Calculated properties

Crystal; Method; Sb-L bond length (L bound through Br) [Å]; Intrinsic atomic orbital charge on the central Sb [e]; QTAIM atomic charge q(Sb) at the central atom [e]
gaseous SbBr3; PBE0-D3(BJ); 2.493; 0.87; 1.36